According to r2SCAN, H-doped Zn₂SnO₄ (P₄₁₂₂), 6.25% H_O, 3.1×10²¹ cm⁻³ (periodic array of neutral dopants, site beside 3 Zn and 1 Sn, at the undoped r2SCAN lattice, a competing form, moved to the site beside 2 Zn and 2 Sn, site symmetry 1) (remark: not checked against measurements) has a ΔE vs. the preferred site-symmetry-1 configuration of 0.39 eV, a mean bond distance between the hydrogen atom and its first neighbours of 2.241 Å, a shortest bond length around H of 1.743 Å, a maximum H–ligand bond length of 2.640 Å and a deviation of the hydrogen position from the ideal site of 0.39 Å.